Simulation summary

* Li3Tc3Ir4Pd2 in P-6m2, No. 187: DFT (r2SCAN) net magnetic moment 0.00 μB/atom
* URhGa5 in P4/mmm, No. 123: DFT (r2SCAN) largest atomic moment 2.21 μB, magnetisation 0.00 T, size of the spin polarisation at Fermi level 0.0 %, lead of parallel spins over the best other order -95 meV per magnetic atom
* KCdAs in P4/nmm, No. 129: DFT (r2SCAN) formation energy -0.56 eV/atom
* cupric fluoride (CuF2) in Pna21, No. 33: r²SCAN+rVV10 net magnetic moment 0.00 μB/atom